DFT results

| formula | system | method | result |
|---|---|---|---|
| one Pd atom filling a single Mo vacancy 3.1 Å beneath the Si-terminated (112) facet of tetragonal-phase MoSi<sub>2</sub> | - | rev-vdW-DF2 | height h of Pd above the top atoms of the bare surface -3.21 Å; deviation of the palladium atom from the regular lattice position 0.14 Å; distance between Pd and the closest Si atom 2.54 Å; Bader charge on Pd -0.68 e; maximum host-atom displacement Δr<sub>max</sub> 0.27 Å |
| Ni/Si-terminated NiSi(111) with one Si atom 0.3 Å below the surface replaced by Pd | b < a < c setting, Pd relaxes off-site | rev-vdW-DF2 | height h of Pd above the top atoms of the bare surface -0.02 Å; deviation of the palladium atom from the regular lattice position 0.86 Å; distance between Pd and the closest Ni atom 2.49 Å; distance between Pd and the closest Si atom 2.51 Å; Bader charge on Pd -0.31 e; maximum host-atom displacement Δr<sub>max</sub> 0.30 Å |